## C [Fd-3m], As on C's site next to interstitial H, net spin 1 μB at charge +1 and 0 μB at charge 0, in a metastable form at charge +1
r2SCAN results
remark: the pair isn't bound at some charges
configuration-coordinate difference ΔQ between the q = +1 and q = 0 equilibrium geometries: 0.95 amu^½ Å
maximum displacement of any atom between the q = +1 and q = 0 geometries: 0.10 angstrom

## GaAs, Zn at the Ga position next to the As vacancy, overall spin moment 0 μB when the defect charge is +2, 1 μB when it is +1
HISS results
remark: one charge is never the lowest (negative U)
configuration-coordinate difference ΔQ between the q = +2 and q = +1 equilibrium geometries: 5.36 amu^½ Å
maximum displacement of any atom between the q = +2 and q = +1 geometries: 0.56 angstrom

## β-Ga2O3, C at the O position next to interstitial H, O site type: 3 × Ga at mean 1.91 Å, spin polarization 0 μB at q = +3 and 1 μB at q = +2, metastable minimum used for q = +3
HISS results
remark: it has rearranged away from the named sites; one charge is never the lowest (negative U)
configuration-coordinate difference ΔQ between the q = +3 and q = +2 equilibrium geometries: 3.55 amu^½ Å
maximum displacement of any atom between the q = +3 and q = +2 geometries: 0.33 angstrom

## zinc-blende Si0.5Ge0.5, Ga at the Si position next to the Ge vacancy, chemically ordered alloy, total spin moment of 1 μ_B in the 0 charge state and 2 μ_B in the -1 charge state
DD-r2SCAN results
remark: the same atoms are lower as another defect; the spin is unsure
configuration-coordinate difference ΔQ between the q = 0 and q = -1 equilibrium geometries: 3.42 amu^½ Å
maximum displacement of any atom between the q = 0 and q = -1 geometries: 0.22 angstrom

## interstitial H near the h-BN/monolayer WSe2 interface, ML WSe2, d = 0.5 Å from interface 2, coordinated by 1 N for q = +1 and by 1 B for q = -1
HSE06+D3(BJ) results
remark: one site in one model; includes a wider rearrangement of the stack; not converged with the cell's size; this method missed its lab check; includes rebonding
configuration-coordinate difference ΔQ between the +1 and -1 charge states: 2.7 amu^½ Å

## alpha-quartz SiO2 [P3221, #154], Si vacancy next to interstitial H, overall spin moment 1 μB when the defect charge is 0, 0 μB when it is -1, metastable arrangement when it is -1
HISS results
configuration-coordinate difference ΔQ between the q = 0 and q = -1 equilibrium geometries: 6.95 amu^½ Å
maximum displacement of any atom between the q = 0 and q = -1 geometries: 1.05 angstrom

## near-interfacial C_i defect in the SiO2-on-4H-SiC(1-100) structure, a-SiO2, 1.2 Å from interface 2, bonding 1 C + 3 Si (charge +2) / 4 Si (charge -2)
HSE06 results
remark: one site in one model; includes a wider rearrangement of the stack; its rebonding leaves an atom further out short of a bond; the defect moves or rebonds away from this site; its depth differs with its charge; this method missed its lab check; includes rebonding
configuration-coordinate difference ΔQ between the +2 and +1 charge states: 21.1 amu^½ Å

## an As vacancy near the interface of Al2O3 on In0.5Ga0.5As(110), 3.1 Å into the In0.5Ga0.5As from interface 1, the upper (110) face of In0.5Ga0.5As against Al2O3, at a site bonded to 2 Ga + 2 In
HSE06 results
remark: one site in one model; one charge is only metastable; includes a wider rearrangement of the stack; not converged with the cell's size; this method missed its lab check; includes rebonding
configuration-coordinate difference ΔQ between the -1 and -2 charge states: 14.2 amu^½ Å